Relaxed structures from a DFT study of ZrCp(NMe2)3 adsorbed on amorphous SiO2 with 4.1 Si-CH3 per nm²

They can include metastable forms and reference structures, such as a clean host or a free molecule. Learned potentials proposed many of the starting structures, and made any amorphous part.

A slab (C17H47N3O54Si29Zr), relaxed in r2SCAN+rVV10 with the first 34 atoms held:
151
Lattice="12.0481 0 0 -0.1842 12.0409 0 0 0 35" pbc="T T F"
H 6.495 8.504 5
H 1.397 2.37 5.221
H 5.891 4.253 5.189
H 11.44 11.547 5.236
O 0.269 11.591 5.618
O 0.771 2.226 5.933
O 8.161 3.645 6.092
H 10.633 4.226 6.212
Si 6.606 3.958 6.436
Si 6.571 8.685 6.449
Si 0.771 0.764 6.654
O 7.192 10.182 6.744
H 2.94 4.14 6.884
Si 9.444 3.98 7.027
O 5.941 2.668 7.147
O 7.549 7.546 7.092
O 5.076 8.57 7.086
O 2.237 0.405 7.21
O 6.488 5.182 7.481
O 9.145 0.083 7.704
O 11.695 0.874 7.784
O 9.067 5.368 7.81
O 3.884 10.753 7.875
O 9.703 2.679 7.951
Si 7.654 6.183 7.968
Si 7.948 10.878 8
Si 3.326 0.06 8.346
Si 10.2 1.178 8.301
Si 4.285 9.267 8.312
O 8.806 9.659 8.647
O 2.967 8.441 8.835
O 6.863 11.426 9.101
O 5.329 9.28 9.562
O 2.308 11.819 9.685
Si 2.995 4.303 8.335
O 2.984 5.897 8.483
O 4.469 1.165 8.659
Si 5.356 2.519 8.666
O 4.365 3.745 8.985
O 1.777 3.621 9.165
O 7.329 6.456 9.526
Si 2.849 7.032 9.595
O 6.513 2.625 9.813
O 10.331 1.083 9.901
Si 9.225 9.485 10.203
O 1.421 6.826 10.339
O 10.706 10.044 10.434
O 11.709 3.265 10.584
O 4.148 7.029 10.582
Si 1.28 3.337 10.683
O 9.044 7.974 10.716
Si 7.104 11.452 10.711
O 9.017 3.138 10.823
Si 10.44 2.328 10.934
Si 4.983 8.397 10.917
Si 7.569 2.407 11.026
Si 7.706 7.086 10.962
Si 2.028 0.321 11.132
O 7.917 0.839 11.065
O 8.208 10.357 11.093
O 1.978 1.956 11.217
O 0.339 11.861 11.353
O 6.425 7.957 11.514
O 1.657 4.599 11.668
Si 11.463 10.608 11.743
O 5.886 11.211 11.746
Si 1.17 6.159 11.804
O 3.972 9.247 11.852
O 8.068 5.983 12.064
O 0.351 9.364 12.18
O 2.795 11.664 12.249
O 10.737 1.763 12.406
O 11.72 6.209 12.431
O 7.049 2.722 12.537
O 1.955 7.199 12.801
Si 3.383 10.306 12.934
O 10.419 11.185 12.861
H 10.407 4.305 13.158
H 8.931 3.43 13.295
Si 1.164 8.551 13.32
Si 5.997 11.182 13.407
Si 10.317 0.642 13.5
Si 8.58 5.83 13.614
C 9.49 4.231 13.744
H 7.096 9.061 13.725
H 8.313 10.325 13.709
O 8.754 0.955 13.835
O 6.209 0.665 13.926
Si 7.349 1.802 13.889
H 4.274 3.557 13.942
O 2.268 9.581 13.868
H 2.514 3.463 13.956
Si 11.329 6.645 13.998
O 9.734 6.948 13.994
O 4.565 10.656 13.95
C 7.312 10.079 14.052
H 3.312 4.968 14.438
O 0.051 8.05 14.374
C 3.377 3.878 14.497
H 6.337 5.358 14.497
H 6.697 7.082 14.537
C 7.118 6.089 14.712
H 0.343 0.718 14.795
H 9.759 3.965 14.764
H -0.064 4.385 14.827
C 11.326 0.816 15.023
H 7.292 10.099 15.145
C -0.071 5.406 15.206
H 3.57 7.544 15.336
H 2.607 1.521 15.433
H 4.371 1.575 15.5
H 11.166 1.789 15.491
C 7.142 2.736 15.458
H 6.128 3.141 15.517
H 0.958 5.676 15.464
H 7.847 3.543 15.63
H 11.072 0.043 15.752
H 7.381 6.024 15.77
N 3.391 3.432 15.873
C 3.459 1.986 15.955
H 4.728 6.412 16.032
H 11.408 5.418 16.139
H 7.247 2.014 16.273
C 3.927 7.116 16.284
H 1.39 7.913 16.632
H 0.944 2.795 16.704
H 4.377 7.938 16.865
H 3.415 1.648 16.996
N 2.866 6.447 17.006
H 6.454 4.612 17.416
C 1.854 7.37 17.467
Zr 3.259 4.524 17.619
C 0.59 2.963 17.721
H 11.607 3.347 17.661
H 1.065 6.83 17.996
H 0.537 1.989 18.234
C 5.756 4.507 18.232
H 2.274 8.125 18.151
H 5.461 2.3 18.336
N 1.455 3.894 18.418
C 5.23 3.283 18.717
H 5.401 6.609 18.87
C 5.204 5.556 18.999
H -0.057 4.553 19.731
C 4.351 3.581 19.782
C 0.959 4.133 19.755
C 4.335 4.985 19.955
H 0.907 3.205 20.347
H 1.592 4.841 20.292
H 3.784 2.866 20.358
H 3.764 5.532 20.69

A slab (C17H47N3O54Si29Zr), relaxed in r2SCAN+rVV10 with the first 34 atoms held:
151
Lattice="12.0481 0 0 -0.1842 12.0409 0 0 0 35" pbc="T T F"
H 6.495 8.504 5
H 1.397 2.37 5.221
H 5.891 4.253 5.189
H 11.44 11.547 5.236
O 0.269 11.591 5.618
O 0.771 2.226 5.933
O 8.161 3.645 6.092
H 10.633 4.226 6.212
Si 6.606 3.958 6.436
Si 6.571 8.685 6.449
Si 0.771 0.764 6.654
O 7.192 10.182 6.744
H 2.94 4.14 6.884
Si 9.444 3.98 7.027
O 5.941 2.668 7.147
O 7.549 7.546 7.092
O 5.076 8.57 7.086
O 2.237 0.405 7.21
O 6.488 5.182 7.481
O 9.145 0.083 7.704
O 11.695 0.874 7.784
O 9.067 5.368 7.81
O 3.884 10.753 7.875
O 9.703 2.679 7.951
Si 7.654 6.183 7.968
Si 7.948 10.878 8
Si 3.326 0.06 8.346
Si 10.2 1.178 8.301
Si 4.285 9.267 8.312
O 8.806 9.659 8.647
O 2.967 8.441 8.835
O 6.863 11.426 9.101
O 5.329 9.28 9.562
O 2.308 11.819 9.685
Si 2.996 4.303 8.335
O 2.987 5.897 8.48
O 4.468 1.165 8.659
Si 5.356 2.518 8.665
O 4.366 3.744 8.985
O 1.779 3.62 9.166
O 7.327 6.456 9.526
Si 2.85 7.03 9.593
O 6.515 2.624 9.809
O 10.336 1.086 9.901
Si 9.223 9.484 10.204
O 1.422 6.818 10.336
O 10.705 10.038 10.446
O 11.711 3.271 10.586
O 4.147 7.029 10.582
Si 1.282 3.335 10.685
O 9.04 7.973 10.715
Si 7.106 11.457 10.71
O 9.017 3.142 10.817
Si 10.44 2.334 10.933
Si 4.981 8.398 10.916
Si 7.57 2.41 11.023
Si 7.701 7.088 10.963
Si 2.026 0.316 11.133
O 7.923 0.843 11.062
O 8.204 10.357 11.092
O 1.974 1.951 11.218
O 0.341 11.849 11.362
O 6.423 7.962 11.515
O 1.669 4.595 11.67
O 5.885 11.223 11.743
Si 1.184 6.156 11.804
Si 11.454 10.606 11.758
O 3.972 9.249 11.85
O 8.053 5.99 12.072
O 0.328 9.359 12.219
O 2.795 11.662 12.251
O 10.734 1.772 12.407
O 11.739 6.195 12.447
O 7.043 2.732 12.528
O 1.969 7.206 12.789
Si 3.388 10.306 12.935
O 10.404 11.197 12.863
H 10.395 4.315 13.155
H 8.895 3.48 13.254
Si 1.175 8.545 13.333
Si 5.998 11.203 13.403
Si 10.302 0.656 13.5
Si 8.58 5.859 13.619
C 9.474 4.249 13.733
H 7.1 9.088 13.73
H 8.318 10.351 13.71
O 8.742 0.975 13.835
O 6.194 0.688 13.92
Si 7.336 1.826 13.893
H 4.301 4.961 13.919
O 2.277 9.58 13.872
O 4.571 10.662 13.947
Si 11.328 6.644 14
O 9.743 6.982 13.965
C 7.317 10.107 14.053
H 2.592 4.64 14.19
H 3.78 3.348 14.434
O 0.091 8.016 14.406
C 3.6 4.417 14.57
H 6.723 7.129 14.559
H 9.722 3.942 14.746
H 6.384 5.4 14.658
H 0.327 0.661 14.785
H 11.949 4.376 14.826
C 7.166 6.152 14.764
H 3.25 0.782 14.986
C 11.32 0.817 15.02
H 7.296 10.132 15.146
C 11.892 5.384 15.235
H 11.21 1.805 15.471
C 7.135 2.766 15.455
H 6.103 3.117 15.54
H 7.798 3.61 15.604
H 0.841 5.66 15.581
H 4.452 6.755 15.576
H 2.126 1.944 15.701
H 11.034 0.071 15.765
H 7.501 6.15 15.803
H 2.701 6.641 15.764
C 2.846 1.153 15.94
N 3.755 4.797 15.96
H 11.239 5.362 16.111
C 3.658 6.233 16.129
H 5.294 0.158 16.309
H 7.29 2.062 16.277
H 2.29 0.326 16.41
N 3.899 1.659 16.793
H 0.498 3.383 17.093
C 4.818 0.615 17.187
H 3.757 6.513 17.183
H 6.056 5.489 17.427
Zr 3.674 3.534 17.598
H 4.122 11.849 17.735
H 5.603 1.019 17.829
C 1.117 3.545 17.963
H 1.367 5.76 17.986
H 7.385 4.583 18.166
C 6.359 4.952 18.325
C 1.579 4.8 18.431
N 5.448 3.862 18.596
H 1.445 1.483 18.732
C 1.614 2.545 18.828
H 6.402 5.67 19.16
C 2.361 4.573 19.584
H 6.845 2.759 19.724
C 2.386 3.179 19.827
C 5.822 3.157 19.801
H 5.16 2.307 19.983
H 2.862 5.327 20.174
H 2.896 2.686 20.641
H 5.793 3.806 20.691
